formula  space group  case  experiment  functional  remark  result
orthorhombic AlCd2PN4  Pmn21  -  -  DFT (PBEsol)  -  hole mass (harmonic mean over directions) 1.262 m_e; shear modulus (Hill average) 74.97 GPa; Young's modulus (Hill average) 196.1 GPa; Poisson's ratio (Hill average) 0.308; longitudinal speed of sound in a polycrystal 6.782 km/s
monoclinic HgZn2SbI3  Pm  -  -  DFT (r2SCAN)  -  volume 38.1 Å³/atom
orthorhombic SnZnInLa  Pmmm  -  -  hybrid DFT (HSE06)  -  density of states within about 0.2 eV of the Fermi level 0.422 states/eV per atom
tetragonal CuMo2Nb  P4/mmm  -  -  HISS  -  computed band gap 0.00 eV
tetragonal ZrBa2S2Te2  I4/mmm  -  -  DFT (r2SCAN)  -  formation energy -2.04 eV/atom
cubic Sn3C5  P-43m  -  -  hybrid DFT (HSE06)  without LO-TO splitting  highest zone-center phonon frequency 718 cm-1
tetragonal Ga2TeSe  P4mm  -  -  MACE-MPA-0 (machine-learned potential)  -  shear modulus (Hill average) 18.79 GPa; Young's modulus (Hill average) 48.54 GPa; elastic constant C11 99.85 GPa; elastic constant C12 47.84 GPa; elastic constant C13 19.84 GPa; elastic constant C33 35.39 GPa
Cu  Fm-3m  +1% uniaxial strain along [001]  unstrained Cu (Fm-3m): plasma energy = 9.3 eV (optical constants), plasma energy = 8.4 eV (300 K, infrared Drude fit), plasma energy = 8.76 eV (Drude fit to optical data)  DFT (PBEsol)  -  density of states within about 0.2 eV of the Fermi level 0.299 states/eV per atom; mean Fermi velocity 10.86 10⁵ m/s; Drude plasma energy (mean over directions) 9.078 eV; Drude plasma energy (in the basal plane) 9.077 eV; Drude plasma energy (along c) 9.080 eV; resistivity times mean free path, ρλ (mean over directions) 6.521 10⁻¹⁶ Ω m²
rhombohedral SrTlSCl  R3m  -  -  DFT (PBEsol)  -  computed smallest direct gap 2.541 eV
Mg5Y  Cmmm  +1.2% shear strain between [001] and [100]  -  DFT (r2SCAN)  without LO-TO splitting  highest zone-center phonon frequency 244 cm-1
HfZrO4  P-421m  on the lattice of HfTiO4  -  mBEEF  -  computed smallest direct gap 4.636 eV
Be2Cd2ZnHgS6  Cm  +1.5% shear strain between [100] and [010]  -  MACE-MPA-0 (machine-learned potential)  -  energy relative to the unstrained cell 0.208 meV/atom; shear stress 0.209 GPa
SnCuS2  Pmna  -  -  DFT (r2SCAN)  -  density 5.096 g/cm³; mean distance to the nearest neighbour 2.436 Å; lattice constant a 6.851 Å; lattice constant b 6.213 Å; lattice constant c 3.772 Å; mean distance from the Sn site to its 4 nearest neighbours 2.637 Å
orthorhombic AgLiAu6  Cmmm  uniaxial strain ∥ [010]: -1.5%  -  DFT (r2SCAN)  -  lowest optical phonon at the zone centre (negative if imaginary) 51.35 cm⁻¹
trigonal B3PAsSb  P3m1  -  -  DFT (PBEsol)  without LO-TO splitting  highest zone-center phonon frequency 755 cm-1
SrMgZn2F8  Cmmm  -  -  HSE06+BSE  -  binding energy of the lowest direct exciton 2.167 eV; refractive index at 589 nm with excitons 1.480
trigonal Sc6O  P-31m  uniaxial strain ∥ [0001]: -1.5%  -  DFT (r2SCAN)  -  lattice constant a 5.720 Å; lattice constant c 5.139 Å; density 3.258 g/cm³; mean distance to the nearest neighbour 2.237 Å; shortest distance from O to its first shell of neighbours 2.237 Å; longest distance from O to its first shell of neighbours 2.237 Å
tetragonal PbMnRb2S4  I-42m  -  -  hybrid DFT (HSE06)  not the ground state  net magnetic moment 0.00 μB/atom
monoclinic BiTeS  C2/m  uniaxial strain ∥ [010]: +2.4%  -  DFT (PBEsol)  -  volume 30.4 Å³/atom
hexagonal VNb4C2N3  P-6m2  -  -  hybrid DFT (HSE06)  -  volume 10.5 Å³/atom
monoclinic SnCdK2S4  C2  -  -  hybrid DFT (HSE06)  -  volume 29.3 Å³/atom
cubic RbBTiO4  F-43m  -  -  TASK  -  computed band gap 4.89 eV
rhombohedral Bi2S2Se  R-3m  uniaxial strain ∥ [1-100]: +0.8%  -  r2SCAN+D3(BJ)  without LO-TO splitting  highest zone-center phonon frequency 259 cm-1
rhombohedral RhAcH6  R-3m  ε_biax = -3% in the (0001) plane  -  DFT (r2SCAN)  without LO-TO splitting  highest zone-center phonon frequency 2020 cm-1
Sn2Ge4SeTe5  P3m1  -  -  HISS  -  computed band gap 0.64 eV
Hf2ZnNi3Al2  P-4m2  -  -  PET-OMat-S (machine-learned potential)  -  shear modulus (Hill average) 42.04 GPa; Young's modulus (Hill average) 115.1 GPa; elastic constant C11 215.0 GPa; elastic constant C12 97.82 GPa; elastic constant C13 125.8 GPa; elastic constant C33 182.3 GPa
trigonal PtLiRbF6  P312  -  -  DFT (r2SCAN)  -  computed smallest direct gap 3.378 eV
orthorhombic ZnAuZr2  Cmmm  -  -  hybrid DFT (HSE06)  without LO-TO splitting  highest zone-center phonon frequency 229 cm-1
monoclinic Bi3Au6Te2Se  Cm  -  -  DFT (r2SCAN)  without LO-TO splitting  highest zone-center phonon frequency 139 cm-1
tetragonal ZnMgAu2  P4/mmm  -  -  DFT-LDA  doubtful  mean Fermi velocity 13.42 10⁵ m/s
Pt2AuAg3  P4/mmm  at 3 GPa  -  DFT (PBEsol)  -  density of states within about 0.2 eV of the Fermi level 0.461 states/eV per atom
Hf3PtSe6Te2  P2/m  -  -  r2SCAN+D3(BJ)  -  mean distance from the Pt site to its 6 nearest neighbours 2.656 Å